r2SCAN and r2SCAN+rVV10 run on Y2GeTe4 [C2/m] finished: highest polar longitudinal frequency = 199 cm-1
r2SCAN and r2SCAN+rVV10 run on Ga2GeTe4 [I-4] finished: highest polar longitudinal frequency = 215 cm-1